Calculated properties

At the DFT-r2SCAN level, a (100)-oriented surface of GaAgLa6 (I4/mmm, #139) (13.3 Å thin film) shows a mean nearest-neighbor separation of 3.253 Å, a film thickness (nucleus to nucleus) of 10.93 Å and a closest atom–atom distance of 3.143 Å.

At the AM05 level, a (11-20)-oriented surface of ZnHg3Se2Te2 (R3m, #160) (8.8 Å thin film) shows a calculated energy band gap of 1.09 eV.

At the HSE06+D3(BJ) level, ScSb3Se3Te3 (Cm, #8) shows a calculated maximum gap around the Fermi energy of 0.434 eV and a calculated electronic gap between occupied and empty levels of 0.434 eV.

At the HISS+SOC level, a (11-20)-oriented surface of TaWVC3 (P3m1, #156) (7.6 Å thin film) (remark: doubtful: it includes the strain energy of another functional's geometry) shows a γ_surf of 2.94 J m⁻².